{"compound": "K2NaIrH6", "space_group": "Fm-3m", "method": "r²SCAN", "net spin moment [μ_B/atom]": 0.00}
{"compound": "Ba4Sr4Bi3SbTe2", "space_group": "C2", "method": "r2SCAN+rVV10", "net spin moment [μ_B/atom]": 0.00}
{"compound": "tungsten arsenide (W5As)", "space_group": "P4/nmm", "method": "r²SCAN", "net spin moment [μ_B/atom]": 0.00}
{"compound": "CdGaPS", "space_group": "R3m", "method": "HSE06+D3", "net spin moment [μ_B/atom]": 0.00}
{"compound": "KNa2Cu2AgP2", "space_group": "C2/m", "method": "r2SCANh", "net spin moment [μ_B/atom]": 0.00}
{"compound": "thallium gold sulfide (TlAuS2)", "space_group": "P4/mbm", "method": "HSE", "net spin moment [μ_B/atom]": 0.00}
{"compound": "BaInAsTe", "space_group": "P2_1/c", "method": "r2SCAN+rVV10", "net spin moment [μ_B/atom]": 0.00}
{"compound": "In8As6Te3", "space_group": "Cm", "method": "r2SCAN+rVV10", "net spin moment [μ_B/atom]": 0.00}